Simulation summary

NaKTeBr6(11-20) (P312, trigonal), film thickness 11.0 Å / HSE06 / electron affinity: 4.98 eV
Bi3SnLa8Te4 (R-3m, rhombohedral) / PBEsol / density of states within about 0.4 eV of the Fermi level: 0.445 states/eV per atom
ordered WGe0.5Si1.5 (P2_1/m, monoclinic), neutral V_W center (next to 2 Ge and 8 Si), 24-atom host supercell, chemical potentials taken from the elemental phases / HSE06 (remark: doubtful: it includes the strain energy of another functional's geometry) / defect formation energy: 3.11 eV
PbRhHfLi (F-43m, cubic) / LAK / median energy of the optical transitions: 3.180 eV
Mg12Sc (I4/mmm), Zn substituting for Mg (10-fold site), 8.33% Zn / r2SCAN / density of states within about 0.4 eV of the Fermi level: 0.419 states/eV per atom
NiMg2Br6 (C2/m, monoclinic), nanosheet, 1L / rVV10 / hole mass (harmonic mean over directions): 0.934 m_e / largest spin moment on one atom: 1.421 μB
Fe5Al8 (I-43m), Ag substituting for Fe (13-fold site), 1 in 10 / MS-B86bl (remark: doubtful: it includes the strain energy of another functional's geometry) / substitution energy: 0.75 eV
CeRuAsO (P4/nmm), (100) surface, 4.1 Å film / r2SCAN / net moment: 0.26 μB/atom